Calculated properties

Within r²SCAN, a (010)-oriented surface of Fe-Ga compound Fe5Ga (#12) (film 8.0 angstroms in thickness) is found to have an E_vac − E_F of 4.72 eV.
The (10-10) surface of La3Rh2AgIn3 (P-62m) (13.1 Å film) was studied in r²SCAN+rVV10, where its E_vac − E_F equals 2.77 eV.
The (101) surface of Sc2Sb (P4/nmm) (11.0 Å film) was studied in r²SCAN, where its E_vac − E_F equals 2.77 eV.
ordered Mg0.5Zn0.5Sc (110) (#99) (film 8.9 angstroms in thickness) was studied in HSEsol, where its E_vac − E_F equals 3.26 eV.
Within HSE06, a (10-10)-oriented surface of barium nickel silicide BaNi2Si (#166) (film 11.6 angstroms in thickness) is found to have an E_vac − E_F of 2.97 eV.
Within PBEsol, a (010)-oriented surface of Ca-Ni-Ga compound Ca3Ni2Ga3 (#12) (film 10.2 angstroms in thickness) is found to have an E_vac − E_F of 3.59 eV.
Within HISS+SOC, a (110)-oriented surface of Ti-Pt-Au compound TiPtAu (#107) (film 9.4 angstroms in thickness) is found to have an E_vac − E_F of 4.93 eV.
A (110)-oriented surface of Pt-Pd-Cu compound PtPd2Cu (#63) (film 10.8 angstroms in thickness) was studied in PBEsol, where its E_vac − E_F equals 5.11 eV.